{"formula": "single O atom inserted into amorphous W36Si14N50", "case": "in one cell, at the highest saddle of the easiest endless path, with nearby atoms Si 1.80, W 2.03, W 2.13 Å away, without zero-point energy", "xc": "RPBE on rescaled r2SCAN geometries", "remark": "not checked against measurements; for H in metallic glasses such barriers are mostly above the measured ones; a learned potential made the glass", "activation energy of permeation (per atom, from triplet O2 gas) [eV]": -0.14, "activation energy of diffusion [eV]": 3.35}
{"formula": "single C atom inserted into amorphous W2N", "case": "in one cell, at the highest saddle of the easiest endless path, with nearby atoms W 2.04, W 2.05, W 2.09, W 2.13, W 2.50 Å away, without zero-point energy", "xc": "r²SCAN", "remark": "not checked against measurements; for H in metallic glasses such barriers are mostly above the measured ones; a learned potential made the glass", "activation energy of permeation (per atom, from diamond) [eV]": 1.97, "activation energy of diffusion [eV]": 3.38}
{"formula": "single F atom inserted into amorphous Ta4N5", "case": "not ZPE-corrected, mean across cells", "xc": "PBEsol on rescaled r2SCAN geometries", "remark": "not checked against measurements; an unconverged hop may be higher; for H in metallic glasses such barriers are mostly above the measured ones; a learned potential made the glass", "activation energy of permeation (per atom, from F2 gas) [eV]": -1.12}
{"formula": "single O atom inserted into amorphous W4N", "case": "in one cell, at the highest saddle of the easiest endless path, with nearby atoms W 2.00, W 2.00, W 2.10, W 2.11 Å away, without zero-point energy", "xc": "RPBE on rescaled r2SCAN geometries", "remark": "not checked against measurements; for H in metallic glasses such barriers are mostly above the measured ones; a learned potential made the glass", "activation energy of permeation (per atom, from triplet O2 gas) [eV]": -0.33}
{"formula": "single O atom inserted into amorphous Ru37Ta37N26", "case": "in one cell, at the highest saddle of the easiest endless path, with nearby atoms Ta 1.97, Ta 1.97, Ru 2.18 Å away, without zero-point energy", "xc": "r²SCAN", "remark": "not checked against measurements; an unconverged hop may be higher; for H in metallic glasses such barriers are mostly above the measured ones; a learned potential made the glass", "activation energy of permeation (per atom, from triplet O2 gas) [eV]": -1.08, "activation energy of diffusion [eV]": 1.91}
{"formula": "single O atom inserted into amorphous Al60Ti40", "case": "in one cell, at the highest saddle of the easiest endless path, with nearby atoms Al 1.89, Ti 2.00, Ti 2.00, Al 2.04 Å away, without zero-point energy", "xc": "RPBE on rescaled r2SCAN geometries", "remark": "not checked against measurements; for H in metallic glasses such barriers are mostly above the measured ones; a learned potential made the glass", "activation energy of permeation (per atom, from triplet O2 gas) [eV]": -2.40, "activation energy of diffusion [eV]": 1.69}
{"formula": "an extra C atom in amorphous Ru50Ta50", "case": "in one cell, at the highest saddle of the easiest endless path, with nearby atoms Ru 2.01, Ta 2.09, Ta 2.10, Ta 2.12, Ru 2.31 Å away, without zero-point energy", "xc": "PBEsol on rescaled r2SCAN geometries", "remark": "not checked against measurements; for H in metallic glasses such barriers are mostly above the measured ones; a learned potential made the glass", "activation energy of permeation (per atom, from diamond) [eV]": 1.03, "activation energy of diffusion [eV]": 2.06}
{"formula": "single Cl atom inserted into amorphous Ti37Al27C36", "case": "in one cell, at the highest saddle of the easiest endless path, with nearby atoms Al 2.35, Al 2.44, Ti 2.46, Ti 2.47, Ti 2.86 Å away, without zero-point energy", "xc": "RPBE on rescaled r2SCAN geometries", "remark": "not checked against measurements; for H in metallic glasses such barriers are mostly above the measured ones; a learned potential made the glass", "activation energy of permeation (per atom, from Cl2 gas) [eV]": 1.91}